crystal; space group; method; remark; formation energy [eV per atom]
Co5Rh3Ru4; P3m1; revTPSS; doubtful: it includes the strain energy of another functional's geometry; 0.1
GaSi3Y3; Imm2; hybrid DFT (HSE06); doubtful: it includes the strain energy of another functional's geometry; -0.8
Au3InSn; Pmmn; BLYP; doubtful: it includes the strain energy of another functional's geometry; 0.0
As2Ga2InSb; Imm2; DFT (PBEsol); -; -0.2